Calculated properties

Sc$_2$Hf$_3$N$_4$ (10$\bar{1}$0) (P$\bar{3}$m1), 8.3 Å thick layer; DFT-HSE06; vacuum work function: 3.7 eV
Nb$_3$W$_4$ (R3), neutral tungsten vacancy (site 2 of 2), Nb-rich environment, 35 atoms per supercell; PET-OMat-S (machine-learned potential); E$_f$: 3.9 eV
PbClBr (Pnma), tin-on-lead substitution, on 1 of 8 sublattice sites; DFT-HSE06; calculated maximum gap around the Fermi energy: 3.921 eV; calculated electronic gap between occupied and empty levels: 3.921 eV
LaRh$_2$Zn$_3$ (P6/mmm), neutral lanthanum antisite on the rhodium site, 36-atom supercell, referenced to the pure elements; DFT-r2SCAN; E$_f$: 2.3 eV